{"formula": "trigonal Nb₂O₉Pb₃Ti", "sg": "P3̄m1, no. 164", "case": "same cell size and shape as Ba₃Nb₂TiO₉", "xc": "DFT-r2SCAN", "average nearest-neighbour interatomic distance [angstrom]": 2.177, "⟨d⟩ from the Pb site to its 12 NNs [angstrom]": 2.877}
{"formula": "MgLu3Rh3Cu2", "sg": "Amm2", "case": "+1.6% biaxial strain in the (001) plane, other dimensions held", "xc": "DFT-r2SCAN", "average nearest-neighbour interatomic distance [angstrom]": 2.683, "minimum first-shell distance around Rh [angstrom]": 2.593, "longest Rh bond length in the first coordination shell [angstrom]": 2.933}
{"formula": "monoclinic Au₂Ni₂W", "sg": "C2/m, no. 12", "case": "same cell size and shape as WPt₂Ni₂", "xc": "DFT-r2SCAN", "average nearest-neighbour interatomic distance [angstrom]": 2.559, "⟨d⟩ from the Au site to its 12 NNs [angstrom]": 2.687}
{"formula": "tetragonal Ge₂LaPdPt", "sg": "I4̄m2, no. 119", "case": "same cell size and shape as CaPdPtGe₂", "xc": "DFT-r2SCAN", "average nearest-neighbour interatomic distance [angstrom]": 2.658, "⟨d⟩ from the La site to its 16 NNs [angstrom]": 3.307}
{"formula": "SrSc2S4", "sg": "I422", "case": "on the lattice of SrAl2S4", "xc": "DFT-HSE06", "average nearest-neighbour interatomic distance [angstrom]": 2.506, "⟨d⟩ from the Sc site to its 4 NNs [angstrom]": 2.403}
{"formula": "tetragonal TaW₇", "sg": "P4/mmm, no. 123", "case": "(100)-plane biaxial strain: +2%, cell clamped out of plane", "xc": "DFT-r2SCAN", "average nearest-neighbour interatomic distance [angstrom]": 2.773, "minimum first-shell distance around Ta [angstrom]": 2.789, "longest Ta bond length in the first coordination shell [angstrom]": 2.824}
{"formula": "triclinic tantalum pentoxide", "sg": "P1̄, no. 2", "case": "same cell size and shape as V₂O₅", "xc": "HSE06+D3", "average nearest-neighbour interatomic distance [angstrom]": 1.826, "⟨d⟩ from the Ta site to its 4 NNs [angstrom]": 1.850}
{"formula": "triclinic ordered InAl₀.₅Ga₀.₅Se₃", "sg": "P1, no. 1", "case": "+2.25% axial strain along [001] at fixed cross-section", "xc": "DFT-HSE06", "average nearest-neighbour interatomic distance [angstrom]": 2.416, "minimum first-shell distance around Se [angstrom]": 2.323, "longest Se bond length in the first coordination shell [angstrom]": 2.657}
{"formula": "tetragonal GaGeNaSe₄", "sg": "I4̄, no. 82", "case": "same cell size and shape as AgGaGeSe₄", "xc": "DFT-PBEsol", "average nearest-neighbour interatomic distance [angstrom]": 2.428, "⟨d⟩ from the Na site to its 4 NNs [angstrom]": 2.700}
{"formula": "Ca2IrGaO6", "sg": "C2/m", "case": "+1.5% biaxial strain in the (010) plane, other dimensions held", "xc": "DFT-r2SCAN", "average nearest-neighbour interatomic distance [angstrom]": 2.059, "minimum first-shell distance around Ir [angstrom]": 1.983, "longest Ir bond length in the first coordination shell [angstrom]": 2.006}
{"formula": "monoclinic Al₂CuIS₃", "sg": "Cm, no. 8", "case": "+4.5% axial strain along [100] at fixed cross-section", "xc": "DFT-HSE06", "average nearest-neighbour interatomic distance [angstrom]": 2.322, "minimum first-shell distance around I [angstrom]": 2.521, "longest I bond length in the first coordination shell [angstrom]": 2.744}
{"formula": "orthorhombic Ag₂Pd₄Zn", "sg": "Immm, no. 71", "case": "same cell size and shape as Pd₄Ag₂Hg", "xc": "DFT-r2SCAN", "average nearest-neighbour interatomic distance [angstrom]": 2.777, "⟨d⟩ from the Zn site to its 12 NNs [angstrom]": 2.814}
{"formula": "hexagonal CmCl₃", "sg": "P6₃/m, no. 176", "case": "[112̄0]–[11̄00] shear strain: +3.6%", "xc": "DFT-PBEsol", "average nearest-neighbour interatomic distance [angstrom]": 2.822, "shortest bond length from curium to its first coordination sphere [angstrom]": 2.814, "maximum distance from Cm to its first-shell neighbors [angstrom]": 2.935}
{"formula": "monoclinic ordered Zn₄Al₀.₅Ga₀.₅", "sg": "C2/m, no. 12", "case": "(001)-plane biaxial strain: -1.5%, cell clamped out of plane", "xc": "DFT-r2SCAN", "average nearest-neighbour interatomic distance [angstrom]": 2.630, "minimum first-shell distance around Zn [angstrom]": 2.604, "longest Zn bond length in the first coordination shell [angstrom]": 2.811}
{"formula": "triclinic C₉H₉ClN₂O₂", "sg": "P1̄, no. 2", "case": "(001)-plane biaxial strain: +2.4%, cell clamped out of plane", "xc": "r2SCAN+D3(BJ)", "average nearest-neighbour interatomic distance [angstrom]": 1.197, "minimum first-shell distance around Cl [angstrom]": 1.748, "longest Cl bond length in the first coordination shell [angstrom]": 1.748}
{"formula": "tetragonal CoMn₄Pd₁₅", "sg": "P4/mmm, no. 123", "case": "same cell size and shape as Mn₄CoNi₁₅", "xc": "DFT-PBEsol", "average nearest-neighbour interatomic distance [angstrom]": 2.470, "⟨d⟩ from the Pd site to its 12 NNs [angstrom]": 2.474}
{"formula": "CuGa2PSe2", "sg": "I-4m2", "case": "on the lattice of CuIn2PSe2", "xc": "DFT-r2SCAN", "average nearest-neighbour interatomic distance [angstrom]": 2.515, "⟨d⟩ from the Ga site to its 4 NNs [angstrom]": 2.528}
{"formula": "tetragonal In₃Mn₂Pt", "sg": "P4/mmm, no. 123", "case": "same cell size and shape as Mn₂NiIn₃", "xc": "DFT-r2SCAN", "average nearest-neighbour interatomic distance [angstrom]": 2.838, "⟨d⟩ from the Pt site to its 12 NNs [angstrom]": 2.903}
{"formula": "tetragonal Fe₆GeIn", "sg": "P4/mmm, no. 123", "case": "[110]–[001] shear strain: +1.5%", "xc": "DFT-PBEsol", "average nearest-neighbour interatomic distance [angstrom]": 2.534, "minimum first-shell distance around Fe [angstrom]": 2.508, "longest Fe bond length in the first coordination shell [angstrom]": 2.671}
{"formula": "InF3", "sg": "R-3c", "case": "+1.5% biaxial strain in the (0001) plane, other dimensions held", "xc": "DFT-PBEsol", "average nearest-neighbour interatomic distance [angstrom]": 2.085, "minimum first-shell distance around In [angstrom]": 2.085, "longest In bond length in the first coordination shell [angstrom]": 2.085}
{"formula": "tetragonal Cu₂LuO₂ScSe₂", "sg": "P4mm, no. 99", "case": "-4.5% axial strain along [110] at fixed cross-section", "xc": "DFT-r2SCAN", "average nearest-neighbour interatomic distance [angstrom]": 2.291, "minimum first-shell distance around O [angstrom]": 2.082, "longest O bond length in the first coordination shell [angstrom]": 2.175}
{"formula": "rhombohedral Pb₄S₂Se₃Sn", "sg": "R3̄m, no. 166", "case": "(0001)-plane biaxial strain: +2%, cell clamped out of plane", "xc": "DFT-r2SCAN", "average nearest-neighbour interatomic distance [angstrom]": 3.052, "minimum first-shell distance around Pb [angstrom]": 3.038, "longest Pb bond length in the first coordination shell [angstrom]": 3.121}
{"formula": "Sc9Al3SO2", "sg": "P-3m1", "case": "on the lattice of Y9Al3SO2", "xc": "DFT-r2SCAN", "average nearest-neighbour interatomic distance [angstrom]": 2.562, "⟨d⟩ from the Sc site to its 2 NNs [angstrom]": 2.426}
{"formula": "Ba4Hf3S10", "sg": "I4/mmm", "case": "+1.2% shear strain between [100] and [001]", "xc": "DFT-r2SCAN", "average nearest-neighbour interatomic distance [angstrom]": 2.676, "minimum first-shell distance around Ba [angstrom]": 3.120, "longest Ba bond length in the first coordination shell [angstrom]": 3.574}
{"formula": "orthorhombic PdS₂Tl₂", "sg": "Cmc2₁, no. 36", "case": "same cell size and shape as K₂PdS₂", "xc": "DFT-r2SCAN", "average nearest-neighbour interatomic distance [angstrom]": 2.672, "mean distance between the Tl site and its first-shell neighbors [angstrom]": 3.547}
{"formula": "tetragonal Al₄Au₃Ru", "sg": "P4/mmm, no. 123", "case": "same cell size and shape as RuPt₃Al₄", "xc": "DFT-r2SCAN", "average nearest-neighbour interatomic distance [angstrom]": 2.622, "⟨d⟩ from the Au site to its 12 NNs [angstrom]": 2.739}
{"formula": "Rb2Li2ZrSe4", "sg": "C222", "case": "on the lattice of Rb2Li2ZrTe4", "xc": "DFT-PBEsol", "average nearest-neighbour interatomic distance [angstrom]": 2.839, "⟨d⟩ from the Se site to its 3 NNs [angstrom]": 2.662}
{"formula": "orthorhombic CoMo₂Ti", "sg": "Imm2, no. 44", "case": "spiral magnetic structure, 90° turn angle", "xc": "DFT-PBEsol", "average nearest-neighbour interatomic distance [angstrom]": 2.584}
{"formula": "RuNi2Cu3", "sg": "Pm", "case": "+2% biaxial strain in the (010) plane, other dimensions held", "xc": "DFT-r2SCAN", "average nearest-neighbour interatomic distance [angstrom]": 2.516, "minimum first-shell distance around Ni [angstrom]": 2.497, "longest Ni bond length in the first coordination shell [angstrom]": 2.626}
{"formula": "rhombohedral Al₂Ga₂N₃P", "sg": "R3m, no. 160", "case": "(0001)-plane biaxial strain: +1%, cell clamped out of plane", "xc": "DFT-r2SCAN", "average nearest-neighbour interatomic distance [angstrom]": 1.988, "minimum first-shell distance around N [angstrom]": 1.896, "longest N bond length in the first coordination shell [angstrom]": 2.011}
{"formula": "monoclinic CuKMgSe₂", "sg": "P2/c, no. 13", "case": "same cell size and shape as KMgCuS₂", "xc": "DFT-PBEsol", "average nearest-neighbour interatomic distance [angstrom]": 2.489, "mean distance between the Se site and its first-shell neighbors [angstrom]": 2.228}
{"formula": "Ta5Ru", "sg": "Cmmm", "case": "+1.5% shear strain between [010] and [100]", "xc": "DFT-r2SCAN", "average nearest-neighbour interatomic distance [angstrom]": 2.765, "minimum first-shell distance around Ta [angstrom]": 2.755, "longest Ta bond length in the first coordination shell [angstrom]": 3.332}